Calculated properties

According to MS-B86bl, strontium orthosilicate (P21/m) has a formation energy of -2.9 eV/atom. Experimentally, Sr2SiO4 (phase not stated) has a formation enthalpy of -2302.9 kJ/mol (298 K).
According to PET-MAD-S 1.6 (machine-learned potential), Ge7 Pb3 Si4 (R3m) has a formation energy of 0.2 eV/atom.
At the MACE-MPA-0 (machine-learned potential) level, magnesium tantalate (Imm2) shows a formation energy of -3.0 eV/atom.
At the GGA-PBEsol level, Fe1 Ni4 (I4/m) shows a formation energy of 0.0 eV/atom.
At the r²SCAN level, Al3 Cu2 Ni1 Y3 (P-62m) shows a formation energy of -0.5 eV/atom.
According to GGA-PBEsol, In1 Pd1 Zr1 (P63/mmc) has a formation energy of -0.6 eV/atom.
At the GGA-PBEsol level, yttrium palladium borocarbide (I4/mmm) shows a formation energy of -0.5 eV/atom.
At the vdW-DF-cx level, Na3AgBr3I (Pm-3m) shows a formation energy of -1.5 eV/atom.
At the PET-MAD-S 1.6 (machine-learned potential) level, Bi2 Cd2 K1 Na1 (P4mm) shows a formation energy of -0.4 eV/atom.
At the PET-OMat-S (machine-learned potential) level, Eu3 Mg1 Se2 Te2 (R3m) shows a formation energy of -1.6 eV/atom.
According to r2SCAN+D3(BJ), In1 Mg2 N4 Sb1 (Pmn21) (remark: doubtful: it includes the strain energy of another functional's geometry) has a formation energy of -0.5 eV/atom.
At the HSE level, Be1 Hg1 S2 (Cm) shows a formation energy of -0.7 eV/atom.
According to HSE, Cd1 Se4 Sn3 (P4/mmm) has a formation energy of -0.4 eV/atom.
At the PET-OMat-S (machine-learned potential) level, NiCo5 (P2/m) shows a formation energy of 0.0 eV/atom.
At the SG4 level, NaLi2As (R3m) shows a formation energy of -0.5 eV/atom.
According to TM, Ga1 O1 P1 Sr1 (P3m1) has a formation energy of -1.6 eV/atom.